Q: What does r2SCAN meta-GGA give for Ag7Te (No. 225)?
A: The real part ε_1 of the complex permittivity for 633 nm light is -17 and the imaginary dielectric function ε_2(633 nm) is 12.

Q: What does r2SCAN+rVV10 give for Rb2PmBiS4 (No. 10)?
A: The average Bader charge of Rb is 0.80 e, the average Bader charge of Pm is 1.96 e, the average Bader charge of Bi is 1.39 e and the average Bader charge of S is -1.23 e.

Q: What does r2SCAN+rVV10 give for Pt2AuBi8 (No. 12)?
A: The number of 6p electrons per bismuth atom in filled states is 3.1 and the occupied Bi 6p band centre relative to E_F is -2.93 eV.

Q: What does r2SCAN meta-GGA give for Hf2RuAl3 (No. 194)?
A: The d(log moment)/d(log volume) is 2.01 and the bulk modulus is 155 GPa.